DFT results

Task: estimate the r2SCAN-D4//ωB97X-D3(BJ) result for the gas-phase dissociation HfH(NMe2) → HfH + NMe2 (remark: not checked against measurements; the spin-orbit correction may lower a closed shell slightly too much).
Answer: BDE(0 K) 4.00 eV

Task: estimate the B2GP-PLYP-D3(BJ)//ωB97X-D3(BJ) result for the gas-phase dissociation TiF4(thf) → TiF4 + THF (thf: tetrahydrofuran) (remark: not checked against measurements).
Answer: BDE(0 K) 0.78 eV